First-principles data

- gallium(III) nitride (GaN), manganese–vacancy complex (Mn(Ga)–V(Ga)), charge +2, spin 5/2, about Cs symmetry, nucleus: Mn with 4 N at 1.68 to 1.87 Å, part of the defect and with the most spin: hybrid DFT (HSE06) (remark: a state with opposed spins is lower; the ground state is unsure) net spin within the atom's Voronoi cell 2.209 electrons, spin-up minus spin-down s occupation in the atom's PAW sphere 0.015 electrons, p-projected spin magnetization within the atom's PAW sphere 0.002 electrons, d contribution to the site's PAW-sphere spin magnetisation 2.160 electrons
- HZO (HfZrO4) [Pc], tungsten–oxygen complex (W(Hf)–O(i)), polar orthorhombic phase, Hf and Zr in alternate (001) planes, charge -2, spin 1, about C1 symmetry, nucleus: Hf with 8 O at 2.07 to 2.35 Å, 3.5 Å from the atom with the most spin: DD-PBE0 on HSE06 geometries net spin within the atom's Voronoi cell 0.009 electrons
- 3C-SiC [F-43m], W on Si's site, 3C polytype, charge +1, spin 1/2, about D2d symmetry, nucleus: Si with 4 C at 1.88 to 1.89 Å, 6.18 Å from the atom with the most spin, mean of 8 alike: hybrid DFT (HSE06) net spin within the atom's Voronoi cell 0.001 electrons
- diamond (carbon), magnesium–tin complex (Mg(C)–Sn(C)), charge -1, spin 1/2, about C1 symmetry, nucleus: Sn with 6 C at 1.99 to 2.31 Å and 1 Mg at 2.30 Å, part of the defect, 3.47 Å from the atom with the most spin: hybrid DFT (HSE06) net spin within the atom's Voronoi cell 0.005 electrons, spin-up minus spin-down s occupation in the atom's PAW sphere 0.001 electrons, p-projected spin magnetization within the atom's PAW sphere 0.003 electrons, d contribution to the site's PAW-sphere spin magnetisation 0.002 electrons